## PtCr$_{8}$ (I4/mmm, tetragonal)
SevenNet-l3i5 (machine-learned potential) results
modulus of rigidity (Hill average): 60.12 GPa
aggregate Young's modulus Y (VRH): 166.8 GPa
C$_{11}$: 290.1 GPa
C$_{12}$: 218.0 GPa
C$_{13}$: 220.6 GPa
C$_{33}$: 317.1 GPa

## MnFe3PdNi5 (Pmm2)
MACE-MPA-0 (machine-learned potential) results
modulus of rigidity (Hill average): 79.40 GPa
aggregate Young's modulus Y (VRH): 205.5 GPa
polycrystalline Poisson's ratio ν (Hill average): 0.294
longitudinal wave speed c$_{L}$ in a polycrystal: 5.601 km s⁻¹
transverse elastic wave velocity in the polycrystal: 3.026 km s⁻¹
θ$_{D}$^el: 440.2 K

## ordered LiMg$_{0.5}$Cd$_{0.5}$Bi (P$\bar{4}$m2, tetragonal)
r2SCAN meta-GGA results
modulus of rigidity (Hill average): 22.63 GPa
aggregate Young's modulus Y (VRH): 56.08 GPa
C$_{11}$: 69.20 GPa
C$_{12}$: 15.01 GPa
C$_{13}$: 23.70 GPa

## Ag2MnSiSSe3 (Cm)
DFT (PBEsol) results
modulus of rigidity (Hill average): 15.31 GPa
aggregate Young's modulus Y (VRH): 42.41 GPa
maximum spin magnetic moment on a single atom: 4.166 μ_B
polycrystalline Poisson's ratio ν (Hill average): 0.385
longitudinal wave speed c$_{L}$ in a polycrystal: 3.999 km s⁻¹
transverse elastic wave velocity in the polycrystal: 1.728 km s⁻¹

## Ag$_{2}$Ba$_{3}$P$_{4}$ (C2/m, monoclinic)
PET-MAD-S 1.6 (machine-learned potential) results
modulus of rigidity (Hill average): 26.52 GPa
aggregate Young's modulus Y (VRH): 68.29 GPa
polycrystalline Poisson's ratio ν (Hill average): 0.287
longitudinal wave speed c$_{L}$ in a polycrystal: 4.047 km s⁻¹
transverse elastic wave velocity in the polycrystal: 2.210 km s⁻¹
θ$_{D}$^el: 249.2 K

## IrBa$_{2}$O$_{4}$ (I4/mmm, tetragonal)
SevenNet-l3i5 (machine-learned potential) results
modulus of rigidity (Hill average): 46.14 GPa
aggregate Young's modulus Y (VRH): 121.3 GPa
C$_{11}$: 187.2 GPa
C$_{12}$: 71.70 GPa
C$_{13}$: 72.67 GPa
C$_{33}$: 175.4 GPa

## PbZn$_{2}$Y$_{2}$ (P4/mbm, tetragonal)
r2SCAN meta-GGA results
modulus of rigidity (Hill average): 42.60 GPa
aggregate Young's modulus Y (VRH): 105.6 GPa
C$_{11}$: 121.0 GPa
C$_{12}$: 40.71 GPa
C$_{13}$: 42.62 GPa
C$_{33}$: 115.2 GPa

## Ca4SbS2Cl (I4/mmm), on the lattice of Ca4AsS2Cl
r2SCAN meta-GGA results
modulus of rigidity (Hill average): 36.66 GPa
aggregate Young's modulus Y (VRH): 91.66 GPa
C$_{11}$: 152.4 GPa
C$_{12}$: 22.34 GPa
C$_{13}$: 21.34 GPa

## ordered Cd$_{0.25}$Zn$_{0.75}$Se (P$\bar{4}$m2, tetragonal)
BLYP results
modulus of rigidity (Hill average): 20.14 GPa
aggregate Young's modulus Y (VRH): 53.70 GPa
C$_{11}$: 89.62 GPa
C$_{12}$: 25.59 GPa
C$_{13}$: 45.04 GPa

## lutetium oxide fluoride (R$\bar{3}$m, rhombohedral)
DFT (PBEsol) results
modulus of rigidity (Hill average): 68.62 GPa
aggregate Young's modulus Y (VRH): 179.3 GPa
C$_{11}$: 254.0 GPa
C$_{12}$: 114.5 GPa
C$_{13}$: 110.6 GPa

## CuFe$_{2}$Sc$_{3}$ (P4/mmm, tetragonal)
MACE-MPA-0 (machine-learned potential) results
modulus of rigidity (Hill average): 41.03 GPa
aggregate Young's modulus Y (VRH): 108.0 GPa
C$_{11}$: 176.3 GPa
C$_{12}$: 64.82 GPa
C$_{13}$: 69.63 GPa
C$_{33}$: 127.9 GPa

## ordered Ba$_{0.25}$Ca$_{0.75}$Se (Cmmm, orthorhombic), fixed BaCa$_{3}$S$_{4}$ cell
DFT (PBEsol) results
modulus of rigidity (Hill average): 36.81 GPa
aggregate Young's modulus Y (VRH): 95.26 GPa
polycrystalline Poisson's ratio ν (Hill average): 0.294
longitudinal wave speed c$_{L}$ in a polycrystal: 5.124 km s⁻¹
transverse elastic wave velocity in the polycrystal: 2.768 km s⁻¹

## ZnFe$_{5}$ (Cmmm, orthorhombic)
MACE-MPA-0 (machine-learned potential) results
modulus of rigidity (Hill average): 69.70 GPa
aggregate Young's modulus Y (VRH): 184.3 GPa
polycrystalline Poisson's ratio ν (Hill average): 0.322
longitudinal wave speed c$_{L}$ in a polycrystal: 5.812 km s⁻¹
transverse elastic wave velocity in the polycrystal: 2.978 km s⁻¹
θ$_{D}$^el: 432.2 K

## ordered TaRhAs$_{0.75}$P$_{0.25}$ (Pm, monoclinic)
PET-OMat-S (machine-learned potential) results
modulus of rigidity (Hill average): 48.12 GPa
aggregate Young's modulus Y (VRH): 133.9 GPa
polycrystalline Poisson's ratio ν (Hill average): 0.391
longitudinal wave speed c$_{L}$ in a polycrystal: 4.621 km s⁻¹
transverse elastic wave velocity in the polycrystal: 1.956 km s⁻¹
θ$_{D}$^el: 265.2 K

## ordered Ga$_{0.25}$In$_{0.75}$P$_{0.5}$Sb$_{0.5}$ (Amm2, orthorhombic)
PET-OMAD-S (machine-learned potential) results
modulus of rigidity (Hill average): 23.23 GPa
aggregate Young's modulus Y (VRH): 60.76 GPa
polycrystalline Poisson's ratio ν (Hill average): 0.308
calculated Vickers hardness (empirical relation): 3.507 GPa
longitudinal wave speed c$_{L}$ in a polycrystal: 3.979 km s⁻¹
transverse elastic wave velocity in the polycrystal: 2.096 km s⁻¹

## Cr2Ti3Hf2N7 (R3m)
PET-OMat-S (machine-learned potential) results
modulus of rigidity (Hill average): 149.3 GPa
aggregate Young's modulus Y (VRH): 372.0 GPa
C$_{11}$: 463.7 GPa
C$_{12}$: 156.5 GPa
C$_{13}$: 149.8 GPa
C$_{33}$: 370.3 GPa

## MgGeS2 (P4/mmm)
DFT-LDA results
modulus of rigidity (Hill average): 52.16 GPa
aggregate Young's modulus Y (VRH): 128.0 GPa
C$_{11}$: 145.3 GPa
C$_{12}$: 67.66 GPa
C$_{13}$: 21.58 GPa
C$_{33}$: 189.4 GPa

## FeMn$_{4}$Ta$_{5}$ (P4/mmm, tetragonal)
PET-OMat-S (machine-learned potential) results
modulus of rigidity (Hill average): 100.3 GPa
aggregate Young's modulus Y (VRH): 261.8 GPa
C$_{11}$: 402.1 GPa
C$_{12}$: 137.4 GPa
C$_{13}$: 134.4 GPa
C$_{33}$: 399.2 GPa

## Mo$_{4}$W$_{2}$Ta$_{3}$ (P$\bar{3}$m1, trigonal)
EAM (force field) results
modulus of rigidity (Hill average): 107.7 GPa
aggregate Young's modulus Y (VRH): 282.0 GPa
C$_{11}$: 393.9 GPa
C$_{12}$: 176.7 GPa
C$_{13}$: 170.4 GPa
C$_{33}$: 396.5 GPa

## AlV$_{2}$B$_{2}$ (Cmmm, orthorhombic)
MACE-MPA-0 (machine-learned potential) results
modulus of rigidity (Hill average): 154.3 GPa
aggregate Young's modulus Y (VRH): 383.8 GPa
polycrystalline Poisson's ratio ν (Hill average): 0.243
longitudinal wave speed c$_{L}$ in a polycrystal: 9.640 km s⁻¹
transverse elastic wave velocity in the polycrystal: 5.615 km s⁻¹
θ$_{D}$^el: 854.8 K

## InCuGeS$_{4}$ (I$\bar{4}$, tetragonal)
DFT (PBEsol) results
modulus of rigidity (Hill average): 21.70 GPa
aggregate Young's modulus Y (VRH): 55.36 GPa
C$_{11}$: 59.74 GPa
C$_{12}$: 24.09 GPa
C$_{13}$: 36.18 GPa

## Cd3HgSeTe3 (P3m1)
DFT (PBEsol) results
modulus of rigidity (Hill average): 13.40 GPa
aggregate Young's modulus Y (VRH): 36.46 GPa
C$_{11}$: 62.30 GPa
C$_{12}$: 37.30 GPa
C$_{13}$: 29.80 GPa
C$_{33}$: 71.99 GPa

## CaGeBr$_{6}$ (Fm$\bar{3}$m, cubic)
PET-MAD-S 1.6 (machine-learned potential) results
modulus of rigidity (Hill average): 6.72 GPa
aggregate Young's modulus Y (VRH): 18.42 GPa
C$_{11}$: 55.62 GPa
C$_{12}$: 7.75 GPa
C$_{44}$: 1.77 GPa
polycrystalline Poisson's ratio ν (Hill average): 0.370

## AlCoPtY$_{3}$Mg$_{3}$ (P$\bar{6}$, hexagonal)
MACE-MPA-0 (machine-learned potential) results
modulus of rigidity (Hill average): 21.71 GPa
aggregate Young's modulus Y (VRH): 58.17 GPa
C$_{11}$: 85.06 GPa
C$_{12}$: 34.34 GPa
C$_{13}$: 60.32 GPa
C$_{33}$: 71.44 GPa

## GaBi$_{2}$Zr$_{3}$ (Cmcm, orthorhombic)
PET-OMAD-S (machine-learned potential) results
modulus of rigidity (Hill average): 38.22 GPa
aggregate Young's modulus Y (VRH): 100.7 GPa
polycrystalline Poisson's ratio ν (Hill average): 0.318
longitudinal wave speed c$_{L}$ in a polycrystal: 3.953 km s⁻¹
transverse elastic wave velocity in the polycrystal: 2.042 km s⁻¹
θ$_{D}$^el: 239.4 K

## pyrite-type germanium(IV) oxide
DFT-LDA results
modulus of rigidity (Hill average): 157.7 GPa
aggregate Young's modulus Y (VRH): 392.4 GPa
C$_{11}$: 455.1 GPa
C$_{12}$: 155.7 GPa
C$_{44}$: 163.2 GPa
observed: GeO2 (amorphous, vitreous): Young's modulus = 43.3 GPa (298 K); GeO2 (rutile structure, P42/mnm): shear modulus = 150.8 GPa (298 K, isotropic average)

## Ga$_{2}$CuRu$_{4}$Mn (P4/mmm, tetragonal)
PET-OMat-S (machine-learned potential) results
modulus of rigidity (Hill average): 90.12 GPa
aggregate Young's modulus Y (VRH): 236.4 GPa
C$_{11}$: 366.7 GPa
C$_{12}$: 83.47 GPa
C$_{13}$: 177.3 GPa
C$_{33}$: 272.1 GPa

## Al$_{6}$MnGe$_{2}$ (P$\bar{6}$2m, hexagonal)
MACE-MPA-0 (machine-learned potential) results
modulus of rigidity (Hill average): 21.36 GPa
aggregate Young's modulus Y (VRH): 58.82 GPa
C$_{11}$: 110.9 GPa
C$_{12}$: 69.06 GPa
C$_{13}$: 66.41 GPa
C$_{33}$: 94.17 GPa

## Ni$_{6}$PtFe$_{5}$ (Immm, orthorhombic)
SevenNet-l3i5 (machine-learned potential) results
modulus of rigidity (Hill average): 62.67 GPa
aggregate Young's modulus Y (VRH): 169.4 GPa
polycrystalline Poisson's ratio ν (Hill average): 0.352
longitudinal wave speed c$_{L}$ in a polycrystal: 5.262 km s⁻¹
transverse elastic wave velocity in the polycrystal: 2.517 km s⁻¹
θ$_{D}$^el: 372.7 K

## FePdSrP$_{2}$ (F222, orthorhombic)
PET-OMat-S (machine-learned potential) results
modulus of rigidity (Hill average): 22.44 GPa
aggregate Young's modulus Y (VRH): 59.62 GPa
highest Γ-point phonon frequency of the simulation cell: 352.8 cm^-1
polycrystalline Poisson's ratio ν (Hill average): 0.328
longitudinal wave speed c$_{L}$ in a polycrystal: 3.940 km s⁻¹
transverse elastic wave velocity in the polycrystal: 1.991 km s⁻¹

## MoNb$_{2}$TaC$_{4}$ (P1, triclinic), P1 ordered phase
PET-MAD-S 1.6 (machine-learned potential) results
modulus of rigidity (Hill average): 141.8 GPa
aggregate Young's modulus Y (VRH): 360.3 GPa
highest Γ-point phonon frequency of the simulation cell: 668.0 cm^-1
polycrystalline Poisson's ratio ν (Hill average): 0.271
longitudinal wave speed c$_{L}$ in a polycrystal: 6.859 km s⁻¹
transverse elastic wave velocity in the polycrystal: 3.846 km s⁻¹

## In$_{2}$CuPd$_{3}$ (P3m1, trigonal)
SevenNet-0 (machine-learned potential) results
modulus of rigidity (Hill average): 16.00 GPa
aggregate Young's modulus Y (VRH): 45.40 GPa
C$_{11}$: 92.07 GPa
C$_{12}$: 80.98 GPa
C$_{13}$: 98.17 GPa
C$_{33}$: 182.4 GPa